## monoclinic Hf2Ti2S5Se3 [Pm]
rev-vdW-DF2 results
formation energy: -1.45 eV/atom

## trigonal Ta2SnS2Se4 [P3m1]
vdW-DF2 results
formation energy: -0.52 eV/atom

## MgAl2SiO6 [R3]
RPA@r²SCAN results
formation energy: -3.19 eV/atom

## Ru3Ag2Co2 [C2/m]
N12 results
remark: doubtful: it includes the strain energy of another functional's geometry
formation energy: 0.38 eV/atom